Relaxed structures from a DFT study of Mn substituting for Si at the Σ5 (210)[001] symmetric tilt grain boundary in fluorite NiSi2

They can include metastable forms and reference structures, such as a clean host or a free molecule. Learned potentials proposed many of the starting structures, and made any amorphous part.

A periodic cell (MnNi84Si167, net moment 4.1 μB), relaxed in r2SCAN with the first 42 atoms held:
252
Lattice="10.7722 0 0 5.3861 12.0437 0 0 0 25.7388" pbc="T T T"
Si 12.147 4.046 0.102
Si 4.014 4.057 0.12
Ni 2.696 5.966 0.09
Si 9.455 10.068 0.102
Si 12.093 10.079 0.12
Ni 10.775 11.988 0.09
Si 9.263 4.115 0.163
Si 6.57 10.136 0.163
Si 6.797 3.93 0.279
Si 14.876 9.952 0.279
Ni 10.621 0.058 0.409
Ni 7.928 6.08 0.409
Si 1.195 1.73 1.262
Si 4.316 1.717 1.298
Si 9.155 1.817 1.287
Si 12.395 7.739 1.298
Si 6.462 7.84 1.287
Si 9.274 7.751 1.262
Ni 6.696 1.787 1.36
Ni 4.003 7.809 1.36
Ni 10.716 3.628 1.915
Ni 8.023 9.65 1.915
Ni 5.268 3.761 1.99
Ni 13.347 9.783 1.99
Si 3.988 5.501 23.761
Si 6.817 5.533 23.784
Si 9.336 5.643 23.813
Si 12.13 5.596 23.805
Si 12.068 11.523 23.761
Si 9.437 11.618 23.805
Si 14.896 11.555 23.784
Si 6.643 11.665 23.813
Ni 5.478 3.757 24.126
Ni 10.667 3.772 24.136
Ni 7.974 9.794 24.136
Ni 13.557 9.779 24.126
Si 9.615 1.795 24.716
Si 6.922 7.817 24.716
Si 6.573 1.77 24.83
Si 3.88 7.792 24.83
Si 2.765 2.062 25.245
Si 10.844 8.084 25.245
Si 12.138 5.442 2.309
Si 3.982 5.64 2.292
Si 9.443 11.468 2.306
Si 12.062 11.66 2.292
Si 6.723 5.472 2.422
Si 9.373 5.471 2.356
Si 6.677 11.495 2.357
Si 14.799 11.493 2.424
Ni 2.695 1.21 3.01
Ni 10.777 7.227 3.013
Ni 8.15 1.215 3.223
Ni 5.46 7.237 3.22
Si 6.713 2.991 3.597
Si 9.419 9.026 3.646
Si 14.797 9.016 3.586
Si 4.003 3.028 3.69
Si 9.455 3.012 3.736
Si 12.109 3.01 3.652
Si 6.759 9.037 3.736
Si 12.08 9.051 3.68
Ni 10.729 10.884 4.142
Ni 8.109 4.834 4.192
Ni 2.652 4.865 4.15
Ni 5.408 10.861 4.199
Si 1.382 0.588 4.834
Si 4.019 0.605 4.824
Si 9.465 6.603 4.838
Si 12.099 6.628 4.836
Si 6.723 0.572 4.875
Si 9.459 0.575 4.906
Si 4.032 6.6 4.87
Si 6.78 6.594 4.894
Ni 5.367 2.372 5.477
Ni 10.832 2.379 5.506
Ni 8.144 8.398 5.501
Ni 13.451 8.412 5.452
Si 4.024 4.212 5.99
Si 6.735 4.173 5.977
Si 9.447 4.196 6.013
Si 12.146 4.226 6.022
Si 6.769 10.225 6.001
Si 9.454 10.243 6.001
Si 12.098 10.228 5.988
Si 14.818 10.201 5.993
Ni 5.401 5.953 6.649
Ni 10.791 5.987 6.646
Ni 8.104 12.02 6.632
Ni 13.457 11.975 6.671
Si 9.429 1.728 7.243
Si 6.753 7.744 7.247
Si 4.065 7.782 7.224
Si 6.717 1.735 7.275
Si 1.374 1.755 7.274
Si 4.059 1.769 7.294
Si 9.461 7.77 7.277
Si 12.14 7.793 7.27
Ni 8.074 3.552 7.738
Ni 5.428 9.59 7.741
Ni 2.71 3.597 7.781
Ni 10.782 9.618 7.778
Si 9.433 5.339 8.416
Si 6.75 11.386 8.408
Si 9.424 11.401 8.437
Si 4.084 5.349 8.484
Si 6.733 5.322 8.461
Si 12.124 5.393 8.498
Si 12.153 11.345 8.513
Si 14.803 11.323 8.46
Ni 10.763 1.077 9.016
Ni 8.092 7.116 9.036
Ni 13.542 7.174 8.974
Ni 5.401 1.109 9.085
Si 9.411 2.882 9.53
Si 6.761 8.945 9.537
Si 1.322 2.948 9.556
Si 6.761 2.933 9.639
Si 4.035 2.98 9.644
Si 4.095 8.948 9.629
Si 9.387 9.012 9.55
Si 12.12 8.93 9.675
Ni 10.699 4.653 10.204
Ni 8.054 10.805 10.228
Ni 5.43 4.725 10.267
Ni 13.505 10.715 10.267
Si 6.705 0.391 10.95
Si 9.501 0.375 10.93
Si 1.242 0.504 10.91
Si 4.083 0.523 10.893
Si 3.994 6.457 10.907
Si 9.422 6.504 10.89
Mn 12.185 6.527 10.928
Si 6.857 6.388 10.955
Ni 8.15 2.212 11.272
Ni 2.604 2.261 11.259
Ni 5.507 8.26 11.271
Ni 10.59 8.379 11.281
Si 9.186 4.198 11.831
Si 6.54 10.254 11.845
Si 12.293 4.274 11.943
Si 9.532 10.308 11.973
Si 5.288 3.962 12.368
Si 13.404 9.964 12.372
Ni 5.377 0.06 12.994
Si 9.561 1.915 13.031
Si 4.056 1.961 12.997
Si 6.686 1.975 12.975
Si 6.895 7.911 13.038
Si 4.012 7.995 12.966
Si 12.123 7.965 12.968
Si 1.291 2.117 13.145
Ni 2.729 6.095 13.184
Si 9.322 8.127 13.162
Ni 8.231 5.929 13.25
Ni 5.533 12.029 13.254
Si 9.715 4.189 14.139
Si 6.866 4.286 14.124
Si 14.969 10.33 14.124
Ni 12.138 4.208 14.231
Si 3.779 4.277 14.198
Si 7.016 10.233 14.15
Ni 9.449 10.266 14.243
Si 11.842 10.306 14.154
Ni 8.123 2.395 14.79
Ni 5.457 8.435 14.783
Ni 2.811 2.251 14.872
Ni 10.87 8.284 14.857
Si 4.094 0.382 15.175
Si 6.708 0.569 15.176
Si 9.471 0.55 15.225
Si 12.164 6.42 15.193
Si 4.028 6.613 15.188
Si 6.784 6.569 15.223
Si 1.352 0.548 15.291
Si 9.432 6.562 15.282
Ni 5.382 4.815 15.893
Ni 13.455 10.826 15.879
Ni 10.698 4.805 16.091
Ni 8.002 10.832 16.101
Si 1.358 3.024 16.469
Si 6.74 3.015 16.523
Si 4.048 9.031 16.51
Si 9.436 9.051 16.468
Si 4.073 2.994 16.567
Si 9.394 3.008 16.605
Si 6.709 9.029 16.611
Si 12.146 9.005 16.553
Ni 5.426 1.158 17.02
Ni 13.504 7.179 17.029
Ni 10.741 1.179 17.065
Ni 8.055 7.198 17.065
Si 4.053 5.415 17.701
Si 6.699 5.431 17.711
Si 12.127 5.441 17.741
Si 12.136 11.433 17.698
Si 9.432 11.465 17.747
Si 14.77 11.452 17.703
Si 9.388 5.442 17.773
Si 6.69 11.467 17.777
Ni 2.704 3.637 18.355
Ni 8.02 3.639 18.378
Ni 5.322 9.661 18.374
Ni 10.783 9.66 18.351
Si 1.335 1.835 18.861
Si 4.055 1.803 18.86
Si 6.705 1.798 18.874
Si 9.399 1.818 18.878
Si 4.01 7.821 18.877
Si 6.705 7.84 18.875
Si 12.135 7.829 18.859
Si 9.417 7.857 18.861
Ni 8.058 0.027 19.51
Ni 2.692 0.058 19.543
Ni 5.365 6.049 19.512
Ni 10.776 6.079 19.538
Si 6.702 4.264 20.14
Si 9.413 4.289 20.119
Si 12.118 4.269 20.146
Si 6.716 10.31 20.118
Si 9.425 10.291 20.145
Si 14.78 10.286 20.14
Si 4.019 4.251 20.162
Si 12.098 10.273 20.159
Ni 5.371 2.42 20.646
Ni 10.747 2.451 20.625
Ni 13.449 8.443 20.648
Ni 8.053 8.474 20.623
Si 6.726 0.643 21.309
Si 1.348 0.7 21.336
Si 9.401 0.661 21.297
Si 4.032 6.665 21.309
Si 6.708 6.684 21.298
Si 9.428 6.722 21.332
Si 4.004 0.675 21.369
Si 12.084 6.697 21.368
Ni 8.073 4.926 21.901
Ni 5.379 10.947 21.902
Ni 10.755 10.925 21.949
Ni 2.676 4.902 21.95
Si 6.744 3.057 22.427
Si 9.396 3.098 22.41
Si 6.703 9.119 22.41
Si 14.822 9.079 22.427
Si 4.04 3.05 22.511
Si 12.078 3.086 22.508
Si 9.385 9.108 22.507
Si 12.119 9.073 22.511
Ni 2.654 1.31 23.137
Ni 8.07 1.268 23.111
Ni 5.377 7.29 23.111
Ni 10.732 7.331 23.135

A periodic cell (MnNi84Si167, net moment 3.7 μB), relaxed in r2SCAN with the first 42 atoms held:
252
Lattice="10.7722 0 0 5.3861 12.0437 0 0 0 25.7388" pbc="T T T"
Si 12.147 4.046 0.102
Si 4.014 4.057 0.12
Ni 2.696 5.966 0.09
Si 9.455 10.068 0.102
Si 12.093 10.079 0.12
Ni 10.775 11.988 0.09
Si 9.263 4.115 0.163
Si 6.57 10.136 0.163
Si 6.797 3.93 0.279
Si 14.876 9.952 0.279
Ni 10.621 0.058 0.409
Ni 7.928 6.08 0.409
Si 1.195 1.73 1.262
Si 4.316 1.717 1.298
Si 9.155 1.817 1.287
Si 12.395 7.739 1.298
Si 6.462 7.84 1.287
Si 9.274 7.751 1.262
Ni 6.696 1.787 1.36
Ni 4.003 7.809 1.36
Ni 10.716 3.628 1.915
Ni 8.023 9.65 1.915
Ni 5.268 3.761 1.99
Ni 13.347 9.783 1.99
Si 3.988 5.501 23.761
Si 6.817 5.533 23.784
Si 9.336 5.643 23.813
Si 12.13 5.596 23.805
Si 12.068 11.523 23.761
Si 9.437 11.618 23.805
Si 14.896 11.555 23.784
Si 6.643 11.665 23.813
Ni 5.478 3.757 24.126
Ni 10.667 3.772 24.136
Ni 7.974 9.794 24.136
Ni 13.557 9.779 24.126
Si 9.615 1.795 24.716
Si 6.922 7.817 24.716
Si 6.573 1.77 24.83
Si 3.88 7.792 24.83
Si 2.765 2.062 25.245
Si 10.844 8.084 25.245
Si 12.14 5.444 2.307
Si 3.984 5.641 2.289
Si 9.445 11.466 2.305
Si 12.063 11.663 2.289
Si 6.72 5.472 2.423
Si 9.37 5.471 2.358
Si 6.679 11.496 2.354
Si 14.798 11.496 2.418
Ni 2.7 1.21 3.013
Ni 10.778 7.229 3.01
Ni 8.151 1.218 3.22
Ni 5.459 7.239 3.222
Si 6.713 2.992 3.597
Si 12.112 3.007 3.648
Si 9.42 9.029 3.645
Si 14.795 9.015 3.592
Si 4.01 3.028 3.692
Si 9.453 3.014 3.736
Si 6.758 9.039 3.733
Si 12.085 9.049 3.686
Ni 2.658 4.866 4.145
Ni 10.735 10.888 4.141
Ni 8.101 4.835 4.196
Ni 5.407 10.865 4.187
Si 1.383 0.585 4.832
Si 4.024 0.607 4.829
Si 9.459 6.605 4.829
Si 12.1 6.626 4.825
Si 6.726 0.58 4.873
Si 9.461 0.578 4.901
Si 4.039 6.598 4.876
Si 6.773 6.596 4.901
Ni 5.377 2.381 5.485
Ni 10.834 2.377 5.506
Ni 8.143 8.399 5.498
Ni 13.454 8.402 5.475
Si 4.031 4.216 5.987
Si 6.747 4.18 5.998
Si 9.447 4.196 6.009
Si 12.149 4.221 5.999
Si 6.759 10.222 5.995
Si 9.455 10.242 5.997
Si 12.106 10.238 5.981
Si 14.816 10.209 5.98
Ni 10.785 5.987 6.626
Ni 8.101 12.01 6.634
Ni 5.401 5.957 6.671
Ni 13.462 11.986 6.669
Si 6.755 7.754 7.249
Si 1.382 1.749 7.272
Si 9.444 1.728 7.252
Si 4.058 1.765 7.288
Si 6.732 1.752 7.279
Si 4.048 7.766 7.256
Si 9.458 7.775 7.269
Si 12.131 7.783 7.271
Ni 5.407 9.591 7.729
Ni 2.714 3.596 7.768
Ni 8.107 3.562 7.763
Ni 10.789 9.623 7.768
Si 9.454 5.356 8.425
Si 12.122 5.367 8.422
Si 6.759 11.368 8.42
Si 9.434 11.396 8.436
Si 4.087 5.34 8.494
Si 6.741 5.327 8.488
Si 14.811 11.344 8.457
Si 12.144 11.378 8.492
Ni 10.791 1.084 9.04
Ni 8.101 7.119 9.038
Ni 13.482 7.124 9.038
Ni 5.393 1.126 9.082
Si 9.459 2.912 9.546
Si 6.748 8.935 9.532
Si 6.768 2.943 9.643
Si 1.347 2.954 9.551
Si 4.038 2.977 9.649
Si 4.047 8.969 9.588
Si 9.434 8.975 9.566
Si 12.143 8.986 9.607
Ni 10.791 4.74 10.229
Ni 8.091 10.763 10.224
Ni 5.431 4.726 10.274
Ni 13.491 10.749 10.254
Si 6.706 0.42 10.935
Si 9.509 0.382 10.943
Si 1.268 0.458 10.932
Si 4.082 0.5 10.894
Si 4.029 6.454 10.916
Si 9.342 6.51 10.932
Si 12.204 6.516 10.869
Si 6.811 6.48 11
Ni 5.405 8.303 11.197
Ni 10.754 8.261 11.232
Ni 2.598 2.247 11.26
Ni 8.173 2.241 11.268
Si 9.246 4.215 11.833
Si 6.525 10.206 11.837
Si 9.564 10.201 11.937
Si 12.263 4.236 11.959
Si 5.321 3.961 12.377
Si 13.408 9.955 12.355
Ni 5.347 0.015 12.957
Si 9.576 1.912 13.033
Si 4.067 1.958 12.987
Si 6.69 1.96 12.971
Ni 13.477 6.054 12.95
Si 4.074 7.969 12.979
Si 12.191 7.96 12.994
Mn 7.07 8.099 13.031
Si 9.527 7.993 13.137
Si 1.284 2.08 13.15
Ni 5.541 11.986 13.236
Ni 8.339 5.914 13.26
Si 6.901 4.316 14.124
Si 14.918 10.336 14.148
Si 9.717 4.183 14.16
Ni 12.162 4.221 14.227
Si 3.771 4.299 14.176
Si 6.846 10.219 14.229
Ni 9.394 10.152 14.194
Si 11.835 10.308 14.16
Ni 8.119 2.385 14.781
Ni 2.812 2.241 14.858
Ni 10.946 8.262 14.875
Ni 5.333 8.455 14.858
Si 4.082 0.337 15.127
Si 6.688 0.576 15.172
Si 9.463 0.555 15.231
Si 12.205 6.373 15.177
Si 4.016 6.6 15.207
Si 6.799 6.639 15.155
Si 1.353 0.536 15.284
Si 9.462 6.554 15.306
Ni 5.386 4.824 15.873
Ni 13.428 10.859 15.897
Ni 10.716 4.78 16.102
Ni 8.002 10.823 16.087
Si 9.442 9.035 16.448
Si 1.377 3.012 16.477
Si 6.728 3.018 16.506
Si 4.066 3.004 16.557
Si 9.396 2.993 16.599
Si 6.69 9.015 16.614
Si 12.157 9.018 16.585
Si 14.77 9.045 16.563
Ni 5.4 1.158 17.001
Ni 10.752 1.169 17.062
Ni 8.062 7.197 17.061
Ni 13.484 7.16 17.053
Si 4.066 5.413 17.702
Si 6.698 5.44 17.685
Si 12.116 11.448 17.708
Si 9.422 11.459 17.74
Si 14.769 11.455 17.711
Si 9.391 5.437 17.771
Si 12.116 5.428 17.765
Si 6.697 11.455 17.779
Ni 2.709 3.636 18.361
Ni 8.014 3.634 18.361
Ni 5.319 9.664 18.39
Ni 10.774 9.661 18.354
Si 1.339 1.83 18.862
Si 4.051 1.799 18.853
Si 6.696 1.797 18.861
Si 9.399 1.817 18.874
Si 4.011 7.814 18.884
Si 6.711 7.839 18.876
Si 12.117 7.821 18.871
Si 9.411 7.855 18.86
Ni 8.052 0.03 19.511
Ni 2.693 0.054 19.544
Ni 5.374 6.047 19.51
Ni 10.759 6.074 19.552
Si 6.706 4.262 20.133
Si 9.401 4.282 20.116
Si 12.117 4.269 20.148
Si 6.715 10.309 20.126
Si 9.422 10.289 20.147
Si 14.775 10.289 20.149
Si 4.023 4.252 20.162
Si 12.095 10.272 20.161
Ni 5.372 2.417 20.639
Ni 10.745 2.45 20.621
Ni 13.445 8.44 20.648
Ni 8.052 8.472 20.629
Si 6.725 0.643 21.311
Si 1.347 0.699 21.335
Si 9.398 0.661 21.298
Si 4.034 6.663 21.308
Si 6.71 6.681 21.298
Si 9.421 6.719 21.34
Si 4.005 0.674 21.367
Si 12.08 6.694 21.37
Ni 2.676 4.903 21.95
Ni 8.069 4.92 21.904
Ni 5.376 10.95 21.907
Ni 10.755 10.924 21.951
Si 6.74 3.054 22.424
Si 9.397 3.096 22.41
Si 6.702 9.12 22.412
Si 14.821 9.078 22.428
Si 4.042 3.05 22.508
Si 12.077 3.086 22.506
Si 9.384 9.107 22.508
Si 12.117 9.072 22.514
Ni 2.654 1.31 23.135
Ni 8.07 1.268 23.111
Ni 5.377 7.29 23.11
Ni 10.732 7.331 23.137

A periodic cell (MnNi84Si167, net moment 3.2 μB), relaxed in r2SCAN with the first 42 atoms held:
252
Lattice="10.7722 0 0 5.3861 12.0437 0 0 0 25.7388" pbc="T T T"
Si 12.147 4.046 0.102
Si 4.014 4.057 0.12
Ni 2.696 5.966 0.09
Si 9.455 10.068 0.102
Si 12.093 10.079 0.12
Ni 10.775 11.988 0.09
Si 9.263 4.115 0.163
Si 6.57 10.136 0.163
Si 6.797 3.93 0.279
Si 14.876 9.952 0.279
Ni 10.621 0.058 0.409
Ni 7.928 6.08 0.409
Si 1.195 1.73 1.262
Si 4.316 1.717 1.298
Si 9.155 1.817 1.287
Si 12.395 7.739 1.298
Si 6.462 7.84 1.287
Si 9.274 7.751 1.262
Ni 6.696 1.787 1.36
Ni 4.003 7.809 1.36
Ni 10.716 3.628 1.915
Ni 8.023 9.65 1.915
Ni 5.268 3.761 1.99
Ni 13.347 9.783 1.99
Si 3.988 5.501 23.761
Si 6.817 5.533 23.784
Si 9.336 5.643 23.813
Si 12.13 5.596 23.805
Si 12.068 11.523 23.761
Si 9.437 11.618 23.805
Si 14.896 11.555 23.784
Si 6.643 11.665 23.813
Ni 5.478 3.757 24.126
Ni 10.667 3.772 24.136
Ni 7.974 9.794 24.136
Ni 13.557 9.779 24.126
Si 9.615 1.795 24.716
Si 6.922 7.817 24.716
Si 6.573 1.77 24.83
Si 3.88 7.792 24.83
Si 2.765 2.062 25.245
Si 10.844 8.084 25.245
Si 12.144 5.442 2.305
Si 3.99 5.642 2.284
Si 9.45 11.466 2.306
Si 12.066 11.664 2.292
Si 6.723 5.471 2.425
Si 9.375 5.473 2.358
Si 6.681 11.496 2.358
Si 14.804 11.492 2.425
Ni 2.704 1.209 3.015
Ni 10.785 7.234 2.997
Ni 8.16 1.212 3.22
Ni 5.462 7.239 3.222
Si 1.344 3.008 3.647
Si 6.726 2.991 3.589
Si 9.424 9.026 3.647
Si 14.8 9.018 3.593
Si 4.021 3.023 3.693
Si 9.458 3.012 3.741
Si 6.765 9.035 3.74
Si 12.092 9.05 3.69
Ni 2.67 4.866 4.14
Ni 10.737 10.886 4.147
Ni 8.109 4.836 4.197
Ni 5.415 10.86 4.197
Si 1.388 0.585 4.835
Si 4.032 0.608 4.832
Si 9.472 6.608 4.817
Si 12.117 6.637 4.805
Si 6.746 0.569 4.878
Si 9.471 0.578 4.91
Si 4.045 6.602 4.879
Si 6.779 6.595 4.901
Ni 5.407 2.373 5.475
Ni 10.84 2.377 5.507
Ni 8.15 8.39 5.508
Ni 13.466 8.409 5.481
Si 4.059 4.211 5.968
Si 6.76 4.181 6.001
Si 9.463 4.2 6.014
Si 12.165 4.216 5.992
Si 6.772 10.217 6.002
Si 9.46 10.237 6.001
Si 12.113 10.239 5.988
Si 14.838 10.204 5.998
Ni 10.811 5.998 6.591
Ni 8.104 12.01 6.637
Ni 5.408 5.963 6.673
Ni 13.485 11.98 6.676
Si 4.089 1.748 7.271
Si 9.45 1.744 7.279
Si 1.383 1.751 7.272
Si 6.762 1.751 7.279
Si 6.778 7.742 7.269
Si 4.072 7.781 7.26
Si 9.472 7.756 7.278
Si 12.152 7.784 7.278
Ni 2.757 3.576 7.737
Ni 8.123 3.576 7.768
Ni 5.444 9.59 7.756
Ni 10.792 9.612 7.771
Si 9.488 5.362 8.412
Si 12.192 5.382 8.354
Si 6.766 11.388 8.429
Si 9.437 11.387 8.434
Si 4.101 5.33 8.492
Si 6.762 5.323 8.479
Si 12.168 11.349 8.493
Si 14.825 11.334 8.474
Ni 5.417 1.098 9.063
Ni 10.773 1.105 9.056
Ni 8.132 7.101 9.071
Ni 13.525 7.139 9.051
Si 1.391 2.949 9.524
Si 6.793 8.932 9.545
Si 6.806 2.916 9.646
Si 4.078 2.957 9.615
Si 9.459 2.979 9.64
Si 4.11 8.942 9.623
Si 9.425 8.976 9.562
Si 12.118 8.954 9.633
Ni 10.909 4.779 10.087
Ni 8.09 10.78 10.243
Ni 5.451 4.704 10.266
Ni 13.506 10.685 10.258
Si 12.194 6.555 10.849
Si 6.703 0.356 10.931
Si 1.282 0.508 10.895
Si 4.115 0.5 10.885
Si 4.059 6.448 10.919
Si 9.542 0.297 10.962
Si 9.372 6.34 11.05
Si 6.862 6.378 10.977
Ni 8.157 2.098 11.245
Ni 2.661 2.25 11.239
Ni 10.665 8.244 11.253
Ni 5.515 8.266 11.262
Si 6.515 10.271 11.834
Si 12.365 4.255 11.875
Si 9.571 10.239 11.95
Mn 9.801 4.038 12.067
Si 5.333 3.928 12.361
Si 13.38 9.959 12.369
Ni 13.483 6.076 12.94
Ni 5.361 0.015 12.967
Si 4.072 1.941 12.998
Si 6.687 1.935 12.965
Si 9.471 1.869 13.042
Si 4.02 8 12.953
Si 12.133 7.958 12.981
Si 1.279 2.096 13.088
Si 6.861 7.93 13.052
Si 9.375 8.093 13.149
Ni 0.11 0.015 13.271
Ni 8.191 6.044 13.363
Ni 12.062 4.221 14.138
Si 3.731 4.3 14.139
Si 6.845 4.303 14.144
Si 6.977 10.224 14.141
Si 14.939 10.337 14.128
Ni 9.434 10.228 14.219
Si 11.837 10.307 14.165
Si 9.439 4.245 14.312
Ni 2.772 2.273 14.834
Ni 8.031 2.356 14.835
Ni 5.404 8.439 14.79
Ni 10.891 8.275 14.861
Si 4.056 0.375 15.147
Si 12.15 6.37 15.127
Si 6.651 0.55 15.189
Si 9.449 0.569 15.238
Si 3.993 6.601 15.157
Si 1.337 0.554 15.287
Si 6.744 6.591 15.251
Si 9.429 6.593 15.34
Ni 5.34 4.821 15.886
Ni 13.439 10.843 15.885
Ni 10.678 4.796 16.106
Ni 7.983 10.823 16.078
Si 6.672 3.009 16.545
Si 12.11 3.029 16.457
Si 9.427 9.05 16.461
Si 14.788 9.039 16.519
Si 4.029 2.996 16.551
Si 9.365 2.989 16.597
Si 6.682 9.028 16.607
Si 12.132 9.021 16.567
Ni 5.363 1.145 17.02
Ni 13.47 7.169 16.996
Ni 10.731 1.183 17.063
Ni 8.034 7.211 17.086
Si 4.028 5.416 17.702
Si 6.674 5.437 17.702
Si 12.102 5.437 17.746
Si 12.109 11.443 17.699
Si 9.394 11.453 17.748
Si 14.755 11.458 17.706
Si 9.372 5.453 17.79
Si 6.676 11.464 17.766
Ni 2.683 3.636 18.354
Ni 7.999 3.642 18.362
Ni 5.303 9.662 18.372
Ni 10.763 9.661 18.353
Si 1.319 1.835 18.862
Si 4.023 1.802 18.862
Si 6.678 1.795 18.862
Si 9.383 1.82 18.88
Si 3.99 7.815 18.86
Si 6.689 7.848 18.888
Si 12.116 7.824 18.852
Si 9.401 7.86 18.876
Ni 8.039 0.031 19.508
Ni 2.667 0.051 19.544
Ni 5.349 6.053 19.507
Ni 10.761 6.082 19.55
Si 6.688 4.268 20.139
Si 9.396 4.287 20.115
Si 12.104 4.27 20.146
Si 6.697 10.304 20.119
Si 9.41 10.293 20.149
Si 14.766 10.291 20.141
Si 4.007 4.251 20.157
Si 12.085 10.274 20.159
Ni 5.358 2.419 20.639
Ni 10.733 2.452 20.626
Ni 13.439 8.441 20.637
Ni 8.041 8.477 20.633
Si 6.716 0.644 21.311
Si 1.334 0.701 21.339
Si 9.388 0.661 21.296
Si 4.023 6.666 21.31
Si 6.697 6.683 21.296
Si 9.418 6.726 21.34
Si 3.993 0.673 21.365
Si 12.076 6.696 21.37
Ni 2.671 4.902 21.948
Ni 8.064 4.926 21.898
Ni 5.367 10.948 21.903
Ni 10.748 10.925 21.95
Si 6.736 3.055 22.423
Si 9.389 3.1 22.412
Si 6.695 9.124 22.415
Si 14.815 9.076 22.422
Si 4.036 3.051 22.511
Si 12.072 3.085 22.505
Si 9.38 9.107 22.509
Si 12.114 9.074 22.511
Ni 2.65 1.31 23.135
Ni 8.066 1.269 23.111
Ni 5.373 7.29 23.11
Ni 10.73 7.333 23.137
